First-principles data

## CaIrO3-type magnesium metasilicate
DFT-r2SCAN results
E_form: -2.87 eV per atom
experimental value: MgSiO3 (I): formation enthalpy -1548.9 kJ/mol (298.15 K, HF solution calorimetry)

## Cu3Ni3Li2 (R-3m), 1 + 1 superlattice
DFT-r2SCAN results
E_form: 0.04 eV per atom

## CsBrCl₂ (cesium bromodichloride) (R3̄m)
RPA@r2SCAN results
E_form: -1.28 eV per atom

## MoReS₂SeTe (P3m1), m/n superlattice, m = 1, n = 1
LAK results
remark: doubtful: it includes the strain energy of another functional's geometry
E_form: -0.38 eV per atom

## AgPN2 (I-42d)
RPA@r2SCAN results
E_form: -0.05 eV per atom

## Cu₂Ag (Cmcm)
DFT-PBEsol results
E_form: 0.08 eV per atom

## ordered Sr₁.₅Ca₁.₅Zn (Pmma), m/n superlattice, m = 2, n = 2
DFT-PBEsol results
E_form: -0.08 eV per atom

## K2Al2SeS3 (Cm)
AM05 results
remark: doubtful: it includes the strain energy of another functional's geometry
E_form: -1.07 eV per atom

## Hg₂CuLa (Cmcm)
DFT-r2SCAN results
E_form: -0.31 eV per atom

## WC-type molybdenum mononitride
DFT-r2SCAN results
E_form: -0.41 eV per atom
experimental value: MoN (phase not stated): formation enthalpy -17 kcal/mol, or -0.369 eV/atom

## CsBaSb (P4/nmm)
mBEEF results
remark: doubtful: it includes the strain energy of another functional's geometry
E_form: -0.91 eV per atom

## Ni₂ZrHfSi₄ (P4mm)
r2SCAN+rVV10 results
E_form: -0.67 eV per atom

## tetragonal silicon(IV) sulfide (I4̄2d)
DFT-HSE06 results
E_form: -0.70 eV per atom
experimental value: SiS2 (Ibam): formation enthalpy -250.6 kJ/mol (298 K)

## Ir₅WTi₃Ta₃ (Cmm2), m/n superlattice, m = 1, n = 1
SevenNet-0 (machine-learned potential) results
remark: doubtful: it relaxed to a cell whose proportions differ from the given one's by over 8%
E_form: -0.64 eV per atom

## BiCs₂SbS₄ (P3m1), m/n superlattice, m = 3, n = 3
DFT-PBEsol results
E_form: -0.75 eV per atom

## SnAsSe3, sheet
BEEF-vdW results
E_form: -0.16 eV per atom

## Nb₂B₃ (Cmcm)
LAK results
remark: doubtful: it includes the strain energy of another functional's geometry
E_form: -0.80 eV per atom

## TaRh2Ni (Amm2)
DFT-HSE06 results
E_form: -0.60 eV per atom

## TaAl2 (Pnma)
DFT-HSE06 results
remark: doubtful: it includes the strain energy of another functional's geometry
E_form: -0.35 eV per atom

## AuPd₃NiFe (Pmma), m/n superlattice, m = 2, n = 2
DFT-PBEsol results
E_form: -0.03 eV per atom

## ZnMnZr₂ (P4/mmm)
DFT-PBEsol results
E_form: -0.20 eV per atom

## RuBC (P21/m), 2 + 2 superlattice
DFT-PBEsol results
E_form: 0.32 eV per atom

## CuLiRu₂Sc₄ (P4/mmm), m/n superlattice, m = 1, n = 1
DFT-r2SCAN results
E_form: -0.42 eV per atom

## Cs2KCu3AsP (R3m)
DFT-r2SCAN results
E_form: -0.34 eV per atom

## Lu2NAs (R-3m)
DFT-r2SCAN results
E_form: -1.66 eV per atom

## TiZrCl₄Br₄ (P2), m/n superlattice, m = 1, n = 1
DFT (LDA) results
remark: doubtful: it includes the strain energy of another functional's geometry
E_form: -1.76 eV per atom

## WPd2Au (R-3m)
DFT-PBEsol results
E_form: -0.04 eV per atom

## Sr2AgPdAu8 (P-6m2), 1 + 1 superlattice
PET-MAD-S 1.6 (machine-learned potential) results
E_form: -0.47 eV per atom

## SnCu₃ (P6₃/mmc)
DFT-r2SCAN results
E_form: 0.02 eV per atom
experimental value: SnCu3 (phase not stated): formation enthalpy -8 kcal/mol

## AlRu₂Nb (P4/mmm)
RPA@r2SCAN results
E_form: -0.62 eV per atom

## BiInAg₄ (F4̄3m)
rev-vdW-DF2 results
remark: doubtful: it includes the strain energy of another functional's geometry
E_form: 0.02 eV per atom

## AgAu₄Nb (P4/mmm)
DFT-HSE06 results
remark: doubtful: it includes the strain energy of another functional's geometry
E_form: -0.08 eV per atom